amorphous SiO₂ surface with an OH density of 4.1 nm⁻², reaction O-H* + O-HfI3* → (O)2HfI2* + HI (later ligand exchange; following O-H* + HfI4 → O-HfI3* + HI; the grafted Hf is bonded to one O and one OH of the surface), 1.45 nm² cell by r2SCAN+rVV10 (remark: one patch of a glass that a learned potential made) -> transition-state interatomic distance of the H–I bond made in the reaction 1.76 Å, TS bond length of the O–H bond that is cleaved 1.42 Å, TS bond length of the Hf–I bond that is cleaved 3.19 Å, ν_i(TS), lower bound 459 cm⁻¹